{"compound": "ordered IrGe0.5Si0.5", "space_group": "No. 14", "method": "r²SCAN", "average Ir Bader charge [e]": -1.01, "average Ge Bader charge [e]": 0.58, "average Si Bader charge [e]": 1.44}
{"compound": "Rb4ZrO4", "space_group": "No. 2", "method": "r²SCAN", "average Rb Bader charge [e]": 0.82, "average Zr Bader charge [e]": 2.39, "average O Bader charge [e]": -1.42}